Computed values

We ran DFT-PBE on a (110) thin film of HfPd2 (about 10 Å thick, with Mg for the outermost Pd) and found that its electron work function is 3.86 eV.
We ran DFT-PBEsol on NaAu2CdGe2 (Imm2) and found that its wavenumber of the lowest-lying optical phonon at the Brillouin zone centre (negative if imaginary) is 41.49 1/cm.